gaseous ZnEt2(PMe3), name: diethyl(trimethylphosphine)zinc by ωB97M-V//ωB97X-D3(BJ) (remark: the ion is at best metastable) => Zn 4s share of the extra electron's orbital in the fragmented anion 29 %, C 2p share of the extra electron's orbital in the fragmented anion 14 %, C 2s share of the extra electron's orbital in the fragmented anion 7 %, share of the extra electron's orbital in the fragmented anion that lies outside the free atoms' occupied shells 47 %, root-mean-square radius of the extra electron's orbital in the fragmented anion 2.8 Å